Calculated properties

C2H3K2O5P [P21/c] was studied in DFT-HSE06, where its calculated band gap equals 7.01 eV.
Within DFT-HSE06, the gallium rhodium sulfide GaRh$_5$S$_8$ [F$\bar{4}$3m] is found to have a calculated band gap of 0.35 eV.